First-principles data

Q: What does r2SCAN+rVV10 give for Mo(CO)6 adsorbed on a full inhibitor layer of trichloro(propyl)silane (bound by Si(nPr)Cl3 + H* → SiC3H7Cl2* + HCl; 2.6 per nm²), less one molecule per cell, on NH2/NH-terminated amorphous Si3N4 (4.3 NH2/nm², 4.3 NH/nm²) (1.16 nm² cell) (remark: one patch of a glass that a learned potential made; the slab has a lower form)?
A: The closest C···Cl contact, C of the molecule to Cl of an inhibitor is 3.40 Å, the vertical distance of the precursor's Mo above the undisturbed layer's highest heavy atom is 2.1 Å and the Bader charge of the adsorbate is -0.03 e.